First-principles data

trisilver arsenate (Ag3AsO4) in P-43n, positive charge carriers (holes)
functional: r2SCAN+SOC
remark: The undoped crystal's own electrons and holes change the coefficient by 10 μV/K or more up to 10²⁰ per cm³ at 300 K, up to 10²⁰ at 600 K and up to 10²¹ at 900 K, and the second set's often at heavier doping and lower temperature too. Those values, of which some even have their sign reversed, hang on the gap, and on giving electrons and holes the same relaxation time. r2SCAN usually makes a gap too narrow. HSE06 gives these bands a gap of 1.23 eV
thermopower at 600 K for a doping level of 1e+18 cm⁻³: -81 μV K⁻¹
thermopower at 600 K for a doping level of 1e+19 cm⁻³: -68 μV K⁻¹
thermopower at 600 K for a doping level of 1e+20 cm⁻³: 91 μV K⁻¹
thermopower at 600 K for a doping level of 1e+21 cm⁻³: 161 μV K⁻¹

TiCu4Te4 in I-42m, n-type carriers
functional: HSE06+SOC
thermopower at 600 K for a doping level of 1e+18 cm⁻³: -665 μV K⁻¹
thermopower at 600 K for a doping level of 1e+19 cm⁻³: -467 μV K⁻¹
thermopower at 600 K for a doping level of 1e+20 cm⁻³: -274 μV K⁻¹
thermopower at 600 K for a doping level of 1e+21 cm⁻³: -114 μV K⁻¹

Zr2La2O5Se2 in I4/mmm, positive charge carriers (holes)
functional: HSE06+SOC
thermopower at 600 K for a doping level of 1e+18 cm⁻³: 527 μV K⁻¹
thermopower at 600 K for a doping level of 1e+19 cm⁻³: 329 μV K⁻¹
thermopower at 600 K for a doping level of 1e+20 cm⁻³: 140 μV K⁻¹
thermopower at 600 K for a doping level of 1e+21 cm⁻³: 55 μV K⁻¹

Al2GeTe4 in I-4, electrons
functional: r2SCAN+SOC
remark: The undoped crystal's own electrons and holes change the coefficient by 10 μV/K or more up to 10¹⁸ per cm³ at 600 K and up to 10¹⁹ at 900 K, and the second set's often at heavier doping and lower temperature too. Those values hang on the gap, and on giving electrons and holes the same relaxation time. r2SCAN usually makes a gap too narrow. HSE06 gives these bands a gap of 0.88 eV
thermopower at 600 K for a doping level of 1e+18 cm⁻³: -456 μV K⁻¹
thermopower at 600 K for a doping level of 1e+19 cm⁻³: -386 μV K⁻¹
thermopower at 600 K for a doping level of 1e+20 cm⁻³: -202 μV K⁻¹
thermopower at 600 K for a doping level of 1e+21 cm⁻³: -77 μV K⁻¹

monolithium phosphate (LiH2PO4) in Pna21, n-type carriers
functional: HSE06+SOC
thermopower at 600 K for a doping level of 1e+18 cm⁻³: -507 μV K⁻¹
thermopower at 600 K for a doping level of 1e+19 cm⁻³: -311 μV K⁻¹
thermopower at 600 K for a doping level of 1e+20 cm⁻³: -134 μV K⁻¹

RbSb4F13 in I4/m, n-type carriers
functional: r2SCAN+SOC
thermopower at 600 K for a doping level of 1e+18 cm⁻³: -706 μV K⁻¹
thermopower at 600 K for a doping level of 1e+19 cm⁻³: -508 μV K⁻¹
thermopower at 600 K for a doping level of 1e+20 cm⁻³: -311 μV K⁻¹
thermopower at 600 K for a doping level of 1e+21 cm⁻³: -123 μV K⁻¹

Ca2PN3 in Cmce, positive charge carriers (holes)
functional: r2SCAN+SOC
thermopower at 600 K for a doping level of 1e+18 cm⁻³: 665 μV K⁻¹
thermopower at 600 K for a doping level of 1e+19 cm⁻³: 466 μV K⁻¹
thermopower at 600 K for a doping level of 1e+20 cm⁻³: 270 μV K⁻¹
thermopower at 600 K for a doping level of 1e+21 cm⁻³: 92 μV K⁻¹

GaNbO4 in I-4, holes
functional: HSE06+SOC
remark: The holes are so heavy that they may hop rather than move in bands, which the calculation assumes
thermopower at 600 K for a doping level of 1e+18 cm⁻³: 882 μV K⁻¹
thermopower at 600 K for a doping level of 1e+19 cm⁻³: 684 μV K⁻¹
thermopower at 600 K for a doping level of 1e+20 cm⁻³: 485 μV K⁻¹
thermopower at 600 K for a doping level of 1e+21 cm⁻³: 286 μV K⁻¹